Calculated properties

crystal & space group & case & functional & remark & result \\
\hline
HgZnSe2 & P3m1 & +2% biaxial strain in the (0001) plane & PET-MAD-S 1.6 (machine-learned potential) & - & E_strain 5.792 meV per atom; average in-plane stress (tensile positive) 1.747 GPa \\
monoclinic cobalt palladium silicide (CoPdSi2) & P2_1, monoclinic & -0.5% biaxial strain in the (001) plane & MACE-MPA-0 (machine-learned potential) & - & E_strain 0.317 meV per atom; average in-plane stress (tensile positive) -0.812 GPa \\
PtNi3Cu2Al4 & P3m1 & +1% biaxial strain in the (10-10) plane, other dimensions held & PET-OMat-S (machine-learned potential) & - & E_strain 2.654 meV per atom; average in-plane stress (tensile positive) 2.966 GPa \\
SnMgSiGeN4 & Cm & +1% biaxial strain in the (001) plane & PET-OMAD-S (machine-learned potential) & - & E_strain 2.050 meV per atom; average in-plane stress (tensile positive) 2.426 GPa \\
NaSnP & P63mc & +3% biaxial strain in the (10-10) plane & DFT-PBE & - & E_strain 8.770 meV per atom; average in-plane stress (tensile positive) 1.682 GPa \\
orthorhombic In3GaP3Sb & Pmm2, orthorhombic & +3.38% shear strain between [001] and [100] & DFT-PBEsol & - & E_strain 3.621 meV per atom; shear stress 1.320 GPa \\
C15 LaNi2 & - & +0.5% biaxial strain in the (111) plane & MACE-MPA-0 (machine-learned potential) & - & E_strain 0.363 meV per atom; average in-plane stress (tensile positive) 0.703 GPa \\
monoclinic Sn7Ge3Si6 & Pm, monoclinic & +3% biaxial strain in the (010) plane, other dimensions held & PET-MAD-S 1.6 (machine-learned potential) & - & E_strain 19.24 meV per atom; average in-plane stress (tensile positive) 3.585 GPa \\
tetragonal PbTiO3 & - & +3.6% uniaxial strain along [001] & DFT-r2SCAN & doubtful: it relaxed to a cell whose proportions differ from the given one's by over 8% & E_strain 0.415 meV per atom; stress along the uniaxial loading direction (positive for tension) 0.539 GPa \\
TiZrNTe2 & - & nanosheet, +0.75% biaxial strain in its plane & MACE-MPA-0 (machine-learned potential) & - & E_strain 1.066 meV per atom; mean normal membrane stress (tension positive) 1.098 N/m \\
orthorhombic niobium molybdenum tin sulfide (NbMoSn2S8) & Pmm2, orthorhombic & +1.5% biaxial strain in the (010) plane & DFT (LDA) & doubtful: it includes the strain energy of another functional's geometry & E_strain 5.245 meV per atom \\
orthorhombic Pd-Ni compound PdNi6 & Immm, orthorhombic & +1.6% biaxial strain in the (010) plane & MEAM (force field) & - & E_strain 3.651 meV per atom; average in-plane stress (tensile positive) 3.095 GPa \\
thortveitite-type Mg2As2O7 & C2/m & +2% uniaxial strain along [100], other dimensions held & DFT-PBE & - & E_strain 1.864 meV per atom; stress along the uniaxial loading direction (positive for tension) 2.686 GPa \\
SnGe3SeTe3 & Cm & +2% biaxial strain in the (001) plane & SevenNet-0 (machine-learned potential) & - & E_strain 1.874 meV per atom; average in-plane stress (tensile positive) 0.136 GPa \\
trigonal aluminum indium gallium antimonide (Al2InGa3Sb6) & P31m, trigonal & -2.4% biaxial strain in the (0001) plane & MACE-MPA-0 (machine-learned potential) & - & E_strain 12.08 meV per atom; average in-plane stress (tensile positive) -2.702 GPa \\
monoclinic lanthanum lutetium fluoride (LaLuF6) & P2/m, monoclinic & +2.4% uniaxial strain along [010] & SevenNet-l3i5 (machine-learned potential) & - & E_strain 2.891 meV per atom; stress along the uniaxial loading direction (positive for tension) 2.389 GPa \\
orthorhombic Ga2Al2AsP3 & Fmm2, orthorhombic & +2% uniaxial strain along [010] & SevenNet-l3i5 (machine-learned potential) & - & E_strain 2.618 meV per atom; stress along the uniaxial loading direction (positive for tension) 1.961 GPa \\
tetragonal BaTiO3 & - & +1.2% uniaxial strain along [110] & DFT-PBEsol & - & E_strain 1.472 meV per atom; stress along the uniaxial loading direction (positive for tension) 3.176 GPa \\
Heusler AuAgZn2 & - & +0.8% biaxial strain in the (001) plane & BLYP & doubtful & E_strain -1.974 meV per atom \\
tetragonal lanthanum manganese ruthenium silicide (LaMnRuSi2) & I-4m2, tetragonal & +3% uniaxial strain along [100] & SevenNet-l3i5 (machine-learned potential) & - & E_strain 5.383 meV per atom; stress along the uniaxial loading direction (positive for tension) 3.307 GPa \\
monoclinic Si4Ge3Sn & Pm, monoclinic & +1.5% biaxial strain in the (100) plane & PET-MAD-S 1.6 (machine-learned potential) & - & E_strain 5.507 meV per atom; average in-plane stress (tensile positive) 2.477 GPa \\
orthorhombic TiSi2O6 & C222, orthorhombic & -1.2% biaxial strain in the (100) plane & rigid-ion Morse (force field) & - & E_strain 2.417 meV per atom; average in-plane stress (tensile positive) -2.066 GPa \\
rhombohedral BiSb3SeTe5 & R3m, rhombohedral & +2% biaxial strain in the (0001) plane & PBE+D3(BJ) & - & E_strain 5.296 meV per atom; average in-plane stress (tensile positive) 1.345 GPa \\
cubic Fe & Im-3m, cubic & +1.6% biaxial strain in the (001) plane & MACE-MPA-0 (machine-learned potential) & - & E_strain 5.234 meV per atom; average in-plane stress (tensile positive) 4.370 GPa \\
alpha-Li3N & - & +3% biaxial strain in the (10-10) plane, other dimensions held & DFT-PBEsol & - & E_strain 7.016 meV per atom; average in-plane stress (tensile positive) 3.755 GPa \\
GaAl2As3 & Imm2 & -3.6% uniaxial strain along [100], other dimensions held & MACE-MPA-0 (machine-learned potential) & - & E_strain 13.45 meV per atom; stress along the uniaxial loading direction (positive for tension) -5.189 GPa \\
monoclinic tungsten molybdenum oxide (WMoO6) & P2_1/m, monoclinic & +1% biaxial strain in the (001) plane & DFT-PBE & - & E_strain 1.933 meV per atom; average in-plane stress (tensile positive) 2.361 GPa \\
MnBr2 & C2/m & +4.5% shear strain between [010] and [001] & HSEsol & doubtful: it includes the strain energy of another functional's geometry & E_strain 0.678 meV per atom \\
rhombohedral indium aluminum oxide (In3AlO6) & R3, rhombohedral & +1.6% biaxial strain in the (0001) plane, other dimensions held & PET-OMat-S (machine-learned potential) & - & E_strain 7.874 meV per atom; average in-plane stress (tensile positive) 6.372 GPa \\
rhombohedral aluminum vanadium nitride (Al3V3N8) & R-3m, rhombohedral & -3% biaxial strain in the (0001) plane & PET-MAD-S 1.6+D3(BJ) (machine-learned potential) & - & E_strain 23.88 meV per atom; average in-plane stress (tensile positive) -13.84 GPa \\
monoclinic copper indium aluminum oxide (Cu2InAlO4) & C2/m, monoclinic & -0.5% uniaxial strain along [100] & SevenNet-0+D3(BJ) (machine-learned potential) & - & E_strain 0.249 meV per atom; stress along the uniaxial loading direction (positive for tension) -1.327 GPa \\
orthorhombic indium aluminum antimonide (InAl5Sb6) & C222, orthorhombic & +2.4% uniaxial strain along [100] & DFT-PBEsol & - & E_strain 2.760 meV per atom; stress along the uniaxial loading direction (positive for tension) 1.266 GPa \\